K₃TaSe₄ (Pnma, No. 62) by r2SCAN+rVV10 and r2SCAN → strongest infrared line wavenumber 284 1/cm, intensity of the strongest IR band 171 km/mol, total infrared intensity 877 km/mol, highest infrared-active longitudinal optical mode frequency 302 1/cm
anti-CdCl2-type Cs2O (R-3m) by r2SCAN+rVV10 and r2SCAN → strongest infrared line wavenumber 172 1/cm, intensity of the strongest IR band 1035 km/mol, total infrared intensity 1287 km/mol, highest infrared-active longitudinal optical mode frequency 340 1/cm
GaPOSe₃ (P1, No. 1) by DFT (r2SCAN) → strongest infrared line wavenumber 962 1/cm, intensity of the strongest IR band 1301 km/mol, total infrared intensity 3070 km/mol, highest infrared-active longitudinal optical mode frequency 1014 1/cm
Sr₃(BO₃)As (P6₃/mmc, No. 194) by DFT (r2SCAN) → strongest infrared line wavenumber 1247 1/cm, intensity of the strongest IR band 3122 km/mol, total infrared intensity 5391 km/mol, highest infrared-active longitudinal optical mode frequency 1291 1/cm
diantimony triselenide (Sb₂Se₃) (C2/m, No. 12) by r2SCAN+rVV10 and r2SCAN → strongest infrared line wavenumber 86 1/cm, intensity of the strongest IR band 1340 km/mol, total infrared intensity 2864 km/mol, highest infrared-active longitudinal optical mode frequency 211 1/cm
Na4NiTeO6 (P-1) by r2SCAN+U and HSE06 → strongest infrared line wavenumber 401 1/cm, intensity of the strongest IR band 864 km/mol, total infrared intensity 4760 km/mol, highest infrared-active longitudinal optical mode frequency 700 1/cm
Ca₃MoN₄ (Pmn2₁, No. 31) by DFT (r2SCAN) → strongest infrared line wavenumber 639 1/cm, intensity of the strongest IR band 2288 km/mol, total infrared intensity 8327 km/mol, highest infrared-active longitudinal optical mode frequency 861 1/cm
calcium selenogallate (CaGa₂Se₄) (Cccm, No. 66) by r2SCAN+rVV10 and r2SCAN → strongest infrared line wavenumber 213 1/cm, intensity of the strongest IR band 475 km/mol, total infrared intensity 1767 km/mol, highest infrared-active longitudinal optical mode frequency 285 1/cm
SnGeSe₄ (P-42c, No. 112) by r2SCAN+rVV10 and r2SCAN → strongest infrared line wavenumber 225 1/cm, intensity of the strongest IR band 368 km/mol, total infrared intensity 1011 km/mol, highest infrared-active longitudinal optical mode frequency 311 1/cm
anticotunnite dilithium sulfide by DFT (r2SCAN) → strongest infrared line wavenumber 206 1/cm, intensity of the strongest IR band 333 km/mol, total infrared intensity 1311 km/mol, highest infrared-active longitudinal optical mode frequency 499 1/cm
Bi₆WO₁₂ (R-3, No. 148) by DFT (r2SCAN) → strongest infrared line wavenumber 579 1/cm, intensity of the strongest IR band 6240 km/mol, total infrared intensity 27718 km/mol, highest infrared-active longitudinal optical mode frequency 689 1/cm
SrCa2BiN (P4/mmm) by r2SCAN+rVV10 and r2SCAN → strongest infrared line wavenumber 270 1/cm, intensity of the strongest IR band 2965 km/mol, total infrared intensity 5139 km/mol, highest infrared-active longitudinal optical mode frequency 407 1/cm
AgAuF₆ (P312, No. 149) by DFT (r2SCAN) → strongest infrared line wavenumber 559 1/cm, intensity of the strongest IR band 538 km/mol, total infrared intensity 1242 km/mol, highest infrared-active longitudinal optical mode frequency 595 1/cm
Ga3AlN4 (Cm) by DFT (r2SCAN) → strongest infrared line wavenumber 556 1/cm, intensity of the strongest IR band 2185 km/mol, total infrared intensity 7485 km/mol, highest infrared-active longitudinal optical mode frequency 796 1/cm
BiInTe3 (P21/m) by r2SCAN+rVV10 and r2SCAN → strongest infrared line wavenumber 80 1/cm, intensity of the strongest IR band 349 km/mol, total infrared intensity 990 km/mol, highest infrared-active longitudinal optical mode frequency 203 1/cm
BaY₂S₄ (Pnma, No. 62) by r2SCAN+rVV10 and r2SCAN → strongest infrared line wavenumber 203 1/cm, intensity of the strongest IR band 1202 km/mol, total infrared intensity 3572 km/mol, highest infrared-active longitudinal optical mode frequency 349 1/cm
PbTi₂O₅ (Pmmn, No. 59) by DFT (r2SCAN) → strongest infrared line wavenumber 488 1/cm, intensity of the strongest IR band 2063 km/mol, total infrared intensity 9304 km/mol, highest infrared-active longitudinal optical mode frequency 950 1/cm
La₃Au₃Sb₄ (I-43d, No. 220) by r2SCAN+rVV10 and r2SCAN → strongest infrared line wavenumber 129 1/cm, intensity of the strongest IR band 596 km/mol, total infrared intensity 1080 km/mol, highest infrared-active longitudinal optical mode frequency 153 1/cm
Gd₂TiO₅ (P2₁/c, No. 14) by r2SCAN and HSE06 → strongest infrared line wavenumber 666 1/cm, intensity of the strongest IR band 1196 km/mol, total infrared intensity 7554 km/mol, highest infrared-active longitudinal optical mode frequency 856 1/cm
magnesium dititanate (MgTi₂O₅) (Cmc2₁, No. 36) by DFT (r2SCAN) → strongest infrared line wavenumber 430 1/cm, intensity of the strongest IR band 3231 km/mol, total infrared intensity 12748 km/mol, highest infrared-active longitudinal optical mode frequency 888 1/cm
SrAg₂ZnF₈ (P-1, No. 2) by r2SCAN and HSE06 → strongest infrared line wavenumber 376 1/cm, intensity of the strongest IR band 647 km/mol, total infrared intensity 2725 km/mol, highest infrared-active longitudinal optical mode frequency 519 1/cm
BaLaNiNbO6 (P1) by r2SCAN+U and HSE06 → strongest infrared line wavenumber 322 1/cm, intensity of the strongest IR band 1599 km/mol, total infrared intensity 10971 km/mol, highest infrared-active longitudinal optical mode frequency 762 1/cm
BaMoF₆ (P-1, No. 2) by r2SCAN+U and HSE06 → strongest infrared line wavenumber 533 1/cm, intensity of the strongest IR band 641 km/mol, total infrared intensity 2397 km/mol, highest infrared-active longitudinal optical mode frequency 638 1/cm
bismuth magnesium titanate (Bi₂MgTiO₆) (P1, No. 1) by DFT (r2SCAN) → strongest infrared line wavenumber 658 1/cm, intensity of the strongest IR band 1300 km/mol, total infrared intensity 9790 km/mol, highest infrared-active longitudinal optical mode frequency 800 1/cm
CaBe₂P₂ (P-3m1, No. 164) by DFT (r2SCAN) → strongest infrared line wavenumber 465 1/cm, intensity of the strongest IR band 1773 km/mol, total infrared intensity 3286 km/mol, highest infrared-active longitudinal optical mode frequency 569 1/cm
Ca3LaP3 (P213) by DFT (r2SCAN) → strongest infrared line wavenumber 232 1/cm, intensity of the strongest IR band 853 km/mol, total infrared intensity 5183 km/mol, highest infrared-active longitudinal optical mode frequency 328 1/cm
AlGeTe₃ (P-31m, No. 162) by r2SCAN+rVV10 and r2SCAN → strongest infrared line wavenumber 204 1/cm, intensity of the strongest IR band 1156 km/mol, total infrared intensity 1373 km/mol, highest infrared-active longitudinal optical mode frequency 301 1/cm
pyrite-type MgSe₂ by DFT (r2SCAN) → strongest infrared line wavenumber 233 1/cm, intensity of the strongest IR band 390 km/mol, total infrared intensity 810 km/mol, highest infrared-active longitudinal optical mode frequency 296 1/cm
ZnGeF₄ (P-1, No. 2) by r2SCAN+rVV10 and r2SCAN → strongest infrared line wavenumber 400 1/cm, intensity of the strongest IR band 257 km/mol, total infrared intensity 1640 km/mol, highest infrared-active longitudinal optical mode frequency 604 1/cm
alpha-gallium sesquioxide by DFT (r2SCAN) → strongest infrared line wavenumber 468 1/cm, intensity of the strongest IR band 1310 km/mol, total infrared intensity 3616 km/mol, highest infrared-active longitudinal optical mode frequency 704 1/cm
platinic oxide (PtO₂) (P6₃mc, No. 186) by r2SCAN+rVV10 and r2SCAN → strongest infrared line wavenumber 565 1/cm, intensity of the strongest IR band 730 km/mol, total infrared intensity 1472 km/mol, highest infrared-active longitudinal optical mode frequency 651 1/cm
Ba₂NiTe₄O₁₀Cl₂ (P-1, No. 2) by r2SCAN+U and HSE06 → strongest infrared line wavenumber 573 1/cm, intensity of the strongest IR band 2031 km/mol, total infrared intensity 11986 km/mol, highest infrared-active longitudinal optical mode frequency 774 1/cm